Calculated properties

ZnNiP2S6 (P21/c) by r2SCAN+rVV10 -> mean atomic volume 19 Å3/atom
TiNi2Rh (P4/mmm) by r2SCAN -> bulk modulus K 220 GPa
Y4NiV3O16 (C222) by r2SCAN+U -> mean atomic volume 13 Å3/atom
zinc-blende BePo by r2SCAN+rVV10 -> G 35 GPa, Young's modulus 86 GPa